Compound; Case; Method; Remark; Segregation energy at the most stable site, relative to a substitutional site in bulk Au (negative = favorable segregation) [eV]
Sn impurity at the Σ5 (310)[001] symmetric tilt grain boundary in face-centered cubic Au; solute coverage of one atom per 0.54 nm²; RPBE; the same calculation in r2SCAN missed its lab check; -0.52